Computed values

RPBE on rescaled PBEsol geometries predicts that the close-packed B-type step (triangular microfacet) on the N-terminated (111) surface of cubic TiN (titanium(III) nitride) (Fm$\bar{3}$m) ((553) vicinal, 11.2 Å terraces, step height 1 layer, no reconstruction, 2nd-lowest-energy edge termination (PBEsol, midpoint μ), min. CN = 2 at N, N excess 0.33 atoms/period vs bulk + terraces) (remark: the same calculation in r2SCAN+rVV10 missed its lab check; a single point with large forces left, so relaxing it would change the energy; may include a rearrangement that the flat terrace's cell can't make; the unreconstructed terrace may be unstable against steps) has a ledge energy per edge period with μ at the mean of its pure-element bounds of 1885 meV, a step energy per unit length at chemical potentials midway between the pure-element limits of 622.6 meV/Å, a ledge energy per edge period in equilibrium with a pure titanium reservoir of 2396 meV and a ledge energy per edge period in equilibrium with a pure nitrogen reservoir of 1373 meV. r2SCAN+rVV10 on rescaled PBEsol geometries predicts that the open ledge with line direction [11$\bar{2}$] on the (111)-oriented surface of CoSi$_{2}$ (cobalt disilicide) (CaF2 structure, single-trilayer step on unreconstructed (375) vicinal, complete Si/Co/Si terraces of width 9.4 Å, next-to-lowest-energy PBEsol edge termination at the center of the chemical potential window, 5-coordinate Si as its least coordinated site, stoichiometry preserved) (remark: this method missed its lab check) has a step energy per repeat unit along the edge of 1829 meV and a step formation energy β per unit length of 281.4 meV/Å.